ScTiCu4GaAl (P4/mmm)
functional: r²SCAN
electric field gradient (EFG) Vzz at gallium nuclei: 1.06 ×10²¹ V/m²
ηQ(Ga): 0.00
Ga quadrupolar coupling constant CQ (absolute value): 4.36 MHz
highest zero-field quadrupole resonance frequency of the Ga nuclei: 2.18 MHz
electric field gradient (EFG) Vzz at aluminum nuclei: -0.07 ×10²¹ V/m²
ηQ(Al): 0.00

Hf₅ZnIn₄ (P4/mmm)
functional: r²SCAN
mean Bader atomic volume of hafnium: 18.1 Å3
mean Bader atomic volume of zinc: 18.9 Å3
mean Bader atomic volume of indium: 24.1 Å3

MgPd₅Ga₂ (I4/mmm)
functional: r²SCAN
E_form: -0.60 eV atom⁻¹

Ba₄Pt₂In₃ (C2/m)
functional: r²SCAN
plasma frequency: 2.42 eV
Fermi velocity vF (rms): 4.01 ×10⁵ m/s
product of resistivity and mean free path: 36.7 ×10⁻¹⁶ Ω m²
lowest plasma frequency ωp: 1.86 eV
plasma frequency along the direction where it is highest: 3.12 eV
figure of merit ρλ along the optimal transport axis: 24.6 ×10⁻¹⁶ Ω m²